fully passivated Si(100)-2×1 with one NH2 on each dimer atom along one side of the row and one H on each along the other, band of the wag of NH2 bonded to Si (mixed with the Si-N stretch of NH2 bonded to Si; the higher in wavenumber of 2 such; one mode per cell) at the reacting site after the step N-H* + MoO2Cl2 → N-MoO2Cl* + HCl, 1.2 nm² cell | rev-vdW-DF2 (remark: the product may have lower forms) | harmonic wavenumber: 625 cm-1
AlN, Al-site Be next to Al-site B, charge -1, C1 symmetry, local vibrational mode: the only one, in a phonon gap | r2SCAN meta-GGA (remark: its lab check passed, but had no case like this) | harmonic wavenumber: 598 cm-1 | harmonic wavenumber (¹⁰B in place of ¹¹B at the defect's B): 601 cm-1
hydroxylated (-111) surface of monoclinic HfO2 with 2.3 terminal OH/nm² and 2.3 bridging OH/nm², band of the bend of OH bonded to two Hf (the highest in wavenumber of 3 such; one mode per cell) at the reacting site after the step O-H* + MoO2Cl2 → O-MoO2Cl* + HCl, 1.3 nm² cell | DFT (PBEsol) (remark: such values missed their lab check in r2SCAN+rVV10; the product may have lower forms) | harmonic wavenumber: 1094 cm-1
gaseous SeO2F⁻, singlet, anion of: fluorodioxoselenium | ωB97X-D3(BJ) | harmonic wavenumber (mode 1 of 6 in ascending order): 275 cm-1 | harmonic wavenumber (mode 2 of 6 in ascending order): 308 cm-1 | harmonic wavenumber (mode 3 of 6 in ascending order): 408 cm-1 | harmonic wavenumber (mode 4 of 6 in ascending order): 496 cm-1 | harmonic wavenumber (mode 5 of 6 in ascending order): 965 cm-1 | harmonic wavenumber (mode 6 of 6 in ascending order): 970 cm-1
(101)-oriented alpha-cristobalite SiO2 with 4.9 Q3 Si-OH surface sites per nm², band of the antisymmetric Si-O stretch of O bonded to C and Si (mixed with the skeletal bend at Si bonded to C and three O; one mode per cell) at the reacting site after the step O-H* + Si(nPr)(OMe)3 → O-Si(nPr)(OMe)2* + MeOH, 1.6 nm² cell | DFT (PBEsol) (remark: such values missed their lab check in r2SCAN+rVV10; the product may have lower forms) | harmonic wavenumber: 772 cm-1
NH2/NH-terminated β-Si3N4(0001) (6.0 NH2 nm⁻², 6.0 NH nm⁻²), band of the bend of NH bonded to two Si (the lower in wavenumber of 2 such; 2 modes per cell) at the reacting site before the step N-H* + MoF6 → N-MoF5* + HF, 1.5 nm² cell | DFT (PBEsol) (remark: such values missed their lab check in r2SCAN+rVV10) | harmonic wavenumber (intensity-weighted mean): 835 cm-1
otherwise H-terminated Ge(110), band of the Ge-H stretch of GeH bonded to three Ge (one mode per cell) at the reacting site before the step SiH2Cl2(g) → SiHCl2* + H* (at two bonded surface atoms (bare Ge and bare Ge)), 1.4 nm² cell | DFT (PBEsol) | harmonic wavenumber: 1958 cm-1
β-Ga2O3 [C2/m], C on O's site next to interstitial H, charge +1, at a 3-fold site of O, C1 symmetry, local vibrational mode: the 3rd highest of 4, a bend or wag of H across its bond to O | HSE06 at r²SCAN's lattice | harmonic wavenumber (80-site cell, one k-point): 1336 cm-1